Computed values

mBEEF run on Mg₃Au₄Al (space group P4/mmm) finished: electronic DOS in a window of about ±0.2 eV centered on the Fermi energy = 0.275 states/eV per atom
r2SCAN+rVV10 run on CuSc2O (space group R3m), +1.5% biaxial strain in the (0001) plane finished: electronic DOS in a window of about ±0.2 eV centered on the Fermi energy = 0.653 states/eV per atom, average vF = 2.376 10⁵ m/s, ΔE vs. the undeformed cell = 4.169 meV per atom, half-trace of the in-plane stress tensor (compression negative) = 2.961 GPa